Simulation summary

Mn in hcp Ru at the symmetric tilt grain boundary with boundary plane (10$\bar{1}$3) and rotation axis [1$\bar{2}$10], one solute atom per 0.67 nm² by RPBE (remark: the same calculation in r2SCAN missed its lab check) => segregation energy at the most stable site, relative to a substitutional site in bulk Ru (negative = favorable segregation) -0.24 eV